formula; case; method; breaking Ga–C bond length [Å]; Mayer bond order of the breaking Ga–C bond; breaking B–Br bond length [Å]; Mayer bond order of the breaking B–Br bond; Ga-Br distance (forming bond) [Å]; Mayer bond index for the forming Ga-Br bond
gas-phase ligand-exchange TS for Ga(CH3)3 + BBr3 → Ga(CH3)2Br + BBr2CH3; S = 0 pathway; ωB97X-D3(BJ); 2.04; 0.82; 1.96; 1.13; 2.69; 0.24